Computed values

At the MACE-MPA-0 (machine-learned potential) level, the (11-20) face of Co2NiSi6 (P-3m1, No. 164) (5.7 Å film) shows an E_surf of 1.47 J/m2.
According to optB88-vdW, the (11-20) face of SnGeSe2 (R3m, No. 160) (4.1 Å film) (remark: doubtful: it includes the strain energy of another functional's geometry) has an E_surf of 0.34 J/m2.
According to PBE, the (010) face of ottemannite Sn2S3 (7.6 Å film) (remark: doubtful: it includes the strain energy of another functional's geometry) has an E_surf of 0.35 J/m2.
At the PET-OMat-S (machine-learned potential) level, the (010) face of TiPtCuAl3 (Amm2, No. 38) (7.4 Å film) shows an E_surf of 1.67 J/m2.
Experiment gives Ag (Fm-3m) a mean surface energy of 1.12 J/m² (solid at melting point). According to PET-OMAD-S (machine-learned potential), the (111) surface of Ag (Fm-3m) (9.6 Å film) has an E_surf of 0.99 J/m2.
According to rev-vdW-DF2, the (010) face of Pb3Se2Te (C2/c, No. 15) (13.2 Å film) (remark: doubtful: it includes the strain energy of another functional's geometry) has an E_surf of 0.46 J/m2.
At the LDA level, the (11-20) face of LuCoTeSe (P3m1, No. 156) (5.6 Å film) shows an E_surf of 1.06 J/m2.
According to PBE, the (010) surface of TiPtSi (Pnma) (9.5 Å film) has an E_surf of 2.24 J/m2.
According to PBE, the (11-20) face of ZnGeN2 (R3m, No. 160) (4.8 Å film) (remark: doubtful: it includes the strain energy of another functional's geometry) has an E_surf of 1.25 J/m2.
According to PET-OMAD-S (machine-learned potential), the (11-20) face of TiBi2AlO6 (R-3, No. 148) (11.1 Å film) has an E_surf of 0.40 J/m2.
According to PBE, the (010) surface of Pt2GeSi (P21/m) (7.3 Å film) (remark: doubtful: it includes the strain energy of another functional's geometry) has an E_surf of 1.23 J/m2.
At the PBE level, the (100) face of TaVN2 (Imm2, No. 44) (5.7 Å film) shows an E_surf of 3.18 J/m2.
According to PBE, the (100) face of LaNiBN (P4/nmm, No. 129) (3.8 Å film) has an E_surf of 1.41 J/m2.
At the PBE level, the (111) face of δ′-LiAl3 (Pm-3m, No. 221) (6.9 Å film) (remark: doubtful: it includes the strain energy of another functional's geometry) shows an E_surf of 0.79 J/m2.
At the PBE level, the (001) face of rock-salt PbSe (12.4 Å film) shows an E_surf of 0.15 J/m2.
According to PET-OMat-S (machine-learned potential), the (001) face of MnS2 (Fd-3m, No. 227) (4.7 Å film) has an E_surf of 0.46 J/m2.
According to LDA, the (001) face of ZrTiO4 (P2/c, No. 13) (10.3 Å film) has an E_surf of 1.30 J/m2.
According to PBEsol, the (110) surface of InAl4 (I4/mmm) (4.2 Å film) (remark: doubtful: it includes the strain energy of another functional's geometry) has an E_surf of 0.91 J/m2.
According to PBE, the (0001) face of trigonal Te (21.8 Å film) has an E_surf of 0.39 J/m2.
At the PET-MAD-S 1.6 (machine-learned potential) level, the (010) surface of TaNbWC3 (Imm2) (6.7 Å film) shows an E_surf of 1.29 J/m2.
At the PBE level, the (010) face of CoNiGeSi (P21/m, No. 11) (4.9 Å film) (remark: doubtful: it includes the strain energy of another functional's geometry) shows an E_surf of 1.91 J/m2.
At the AM05 level, the (100) surface of MnP-type NiSi (Pnma) (10.3 Å film) (remark: doubtful: it includes the strain energy of another functional's geometry) shows an E_surf of 2.53 J/m2.
According to PBE, the (11-20) face of MoSi3C4 (P3m1, No. 156) (6.2 Å film) has an E_surf of 2.21 J/m2.
According to PBE, the (101) face of NiIn2 (I4/mcm, No. 140) (8.4 Å film) has an E_surf of 0.67 J/m2.
At the PET-OMat-S (machine-learned potential) level, the (010) face of MgIn2 (C2/m, No. 12) (4.3 Å film) shows an E_surf of 0.52 J/m2.
At the PBEsol level, the (100) face of Ni2InBi (Pmn21, No. 31) (4.0 Å film) shows an E_surf of 0.89 J/m2.
At the PBEsol level, the (010) face of TiMo3N2 (Imm2, No. 44) (8.4 Å film) shows an E_surf of 2.21 J/m2.
According to PBEsol, the (010) face of In2SbBi (P21/m, No. 11) (7.2 Å film) has an E_surf of 0.48 J/m2.
At the LDA level, the (110) face of NaH (Fm-3m, No. 225) (11.9 Å film) shows an E_surf of 0.60 J/m2.
At the PBEsol level, the (010) face of NbMo (Cmmm, No. 65) (13.6 Å film) shows an E_surf of 2.73 J/m2.
According to SevenNet-0 (machine-learned potential), the (100) surface of CoMnAs2 (Pmn21) (6.9 Å film) has an E_surf of 1.17 J/m2.
At the PBEsol level, the (10-10) face of Na2ThF6 (P-62m, No. 189) (20.7 Å film) shows an E_surf of 0.25 J/m2.